Compound; Space group; System; Functional; Surface energy σ [J m-2]
Y2SbTe(11-20) surface; R-3m; film thickness 6.5 Å; PBEsol; 1.03
MgZrCo2; Fm-3m; (110) surface, 4.3 Å film; EAM (force field); 1.37
Al5Co4Mn(110) surface; P4/mmm; film thickness 8.0 Å; PBEsol; 2.37
Zn3Cu2Au3(10-10) surface; P-62m; film thickness 12.1 Å; r2SCAN; 1.09